Calculated properties

Compound; Symmetry; System; Functional; Result
Au3Zn5Cu3; No. 8; -; DFT (r2SCAN); volume 14 Å3/atom
YHfIr2; No. 123; (110) face, 9.1 Å slab; hybrid DFT (HSE06); calculated band gap 0.0 eV